With rev-vdW-DF2, we obtain for In₂CoNiSb₂ (112̄0) (space group R3m) (8.7 Å film) (remark: doubtful: it includes the strain energy of another functional's geometry) a surface energy per unit area of 0.9 J/m^2.
With DD-r²SCANH, we obtain for Zn₇SSe₆ (space group Imm2) a theoretical widest band gap in the vicinity of the Fermi level of 2.769 eV and a theoretical occupied-unoccupied gap of 2.769 eV.